Formula, Symmetry, Theory, Mean distance from the Ga site to its 4 nearest neighbours [Å]
Ga2PAs, "Cm, no. 8", DFT-PBE, 2.436